formula  case  functional  remark  result
a-InGaZnO (In:Ga:Zn = 3:2:1)  In atom (with a share of the trapped electrons; neighbours O at 2.12, 2.20, 2.21 and 2.34 Å; nearest metal Ga at 2.69 Å; 4.77 Å from the defect) at interstitial H (charge -1; as a hydroxyl; nearest metals Ga at 2.3 Å, In at 2.5 Å, Ga at 2.5 Å, In at 2.6 Å and In at 2.9 Å)  LAK on r²SCAN geometries  such values missed their lab check, which had only other elements; a learned potential made the glass; metals trap two of the electrons, and in HSE06 such forms are almost never as stable as charge +1; includes a lasting rearrangement of the glass; the sign means little, as η is near 1  ¹¹⁵In quadrupolar coupling constant C_Q 201 MHz; quadrupolar asymmetry 0.95
In2O3 (amorphous)  In atom (bonded to 6 O at 2.04 to 2.53 Å), defect-free, quenched sample 6  r²SCAN with semicore states  such values missed their lab check, which had only other elements; a learned potential made the glass; the sign means little, as η is near 1  ¹¹⁵In quadrupolar coupling constant C_Q 221 MHz